Ga8Se5S3 (#8), -3.6% biaxial strain in the (100) plane by SevenNet-l3i5+D3(BJ) (machine-learned potential) → V/N 22.2 Å³/atom
La2Mn2O3Se2 (#139), no spin by DFT-PBE → V/N 15.9 Å³/atom